Simulation summary

Calculations on a silicon vacancy near the interface of SiO₂ with the (001) surface of relaxed Si₀.₂₅Ge₀.₇₅ (1.0 Å into the Si0.25Ge0.75 from interface 1, at a site bonded to 1 Ge + 1 O + 2 Si) with hybrid DFT (HSE06) (remark: one site in one model; a nearby site is lower; a lower state of another sort isn't counted; includes a wider rearrangement of the stack; its rebonding leaves an atom further out short of a bond; this method missed its lab check) yield an E(0/-1) − EV, with EV of Si₀.₂₅Ge₀.₇₅ of 0.24 eV, a CTL (0/-1) depth below the Si₀.₂₅Ge₀.₇₅ CBM of 0.60 eV, a (0/-1) charge transition level above the a-SiO₂ VBM of 4.59 eV and a trap level (0/-1) below EC of a-SiO₂ of 2.88 eV.